Calculated properties

compound; symmetry; system; functional; remark; surface energy [J/m2]
Al₂Pd(3 1 1) surface; Fm3̄m, #225; 8.9 Å thick film; PBEsol; -; 1.73
SnZnAsSb(112̄0) surface; R3m, #160; 8.5 Å thick film; PET-MAD-S 1.6 (machine-learned potential); -; 0.57
B2 RhFe(1 1 0) surface; -; 4.2 Å thick film; PW91; doubtful: it includes the strain energy of another functional's geometry; 1.83
SnNiAg₂(1 0 0) surface; P4/nmm, #129; 4.2 Å thick film; SevenNet-0 (machine-learned potential); -; 0.94
WC-type NbN(112̄0) surface; P6̄m2, #187; 5.8 Å thick film; PBEsol; doubtful: it includes the strain energy of another functional's geometry; 3.32
orthorhombic Ca₂Ge(0 1 0) surface; -; 9.6 Å thick film; LDA; doubtful: it includes the strain energy of another functional's geometry; 0.94
cubic AlAs(1 1 0) surface; -; 4.0 Å thick film; PBEsol; -; 0.67
HfY₂GeO₇(0 1 0) surface; Cm, #8; 9.3 Å thick film; PBE; doubtful: it includes the strain energy of another functional's geometry; 1.17
La₂CCl(112̄0) surface; R3̄m, #166; 3.8 Å thick film; SevenNet-l3i5 (machine-learned potential); -; 0.35
K3Na2Cl5; Immm; (010) surface, 12.1 Å film; PBEsol; -; 0.12
CdSb(0 0 1) surface; Pbca, #61; 12.8 Å thick film; PBEsol; -; 0.33
ordered Ta₀.₅Nb₀.₅P(1 1 0) surface; Pmm2, #25; 3.5 Å thick film; PET-OMAD-S (machine-learned potential); -; 2.42
MnP-type PtGe; Pnma; (001) surface, 9.3 Å film; LDA; doubtful: it includes the strain energy of another functional's geometry; 1.63
ZrTiPt2Si2; Pmn21; (100) surface, 5.8 Å film; PET-OMat-S (machine-learned potential); -; 2.07
ordered CdS₀.₆Se₀.₄(112̄0) surface; R3m, #160; 8.4 Å thick film; SCAN; doubtful: it includes the strain energy of another functional's geometry; 0.40
PbCl2-type ThS2; Pnma; (001) surface, 12.8 Å film; r²SCAN+D3(BJ); doubtful: it includes the strain energy of another functional's geometry; 0.89
ordered Hf₀.₅Zr₀.₅Se₂(1 0 0) surface; I4̄m2, #119; 7.9 Å thick film; MACE-MPA-0 (machine-learned potential); -; 0.22
HgKSb(112̄0) surface; P6₃/mmc, #194; 4.8 Å thick film; revPBE+D3(BJ); doubtful: it includes the strain energy of another functional's geometry; 0.54
GaNiPdAs(0 1 0) surface; Pmn2₁, #31; 5.6 Å thick film; PET-MAD-S 1.6 (machine-learned potential); -; 1.25
Al₆As₅P(101̄0) surface; P31m, #157; 18.1 Å thick film; SCAN; doubtful: it includes the strain energy of another functional's geometry; 0.81
Ga5Sb4Bi; R3m; (11-20) surface, 4.4 Å film; PBE; -; 0.32
SnGeTe2; Cm; (010) surface, 8.6 Å film; PET-MAD-S 1.6 (machine-learned potential); doubtful; 0.23
TiPdAlAs; Pmn21; (100) surface, 3.6 Å film; LDA; doubtful: it includes the strain energy of another functional's geometry; 1.39
AuCoTi₂Ge₂(1 0 0) surface; Pmn2₁, #31; 7.6 Å thick film; PBEsol; -; 1.73